| Formula | Space group | Case | Theory | Result |
|---|---|---|---|---|
| CaMgS2O8 | P-3m1 | Au substituting for Mg, 1 in 6 | DFT-HSE06 | computed maximum gap around the Fermi energy 3.790 eV; computed gap between the highest occupied and lowest unoccupied levels 1.738 eV; M_tot per cell 1 Bohr magnetons; highest spin magnetic moment among all atomic sites 0.680 Bohr magnetons |
| HfZr4SSe9 | Cm | - | r2SCAN+D3(BJ) | computed electronic band gap 0.63 eV |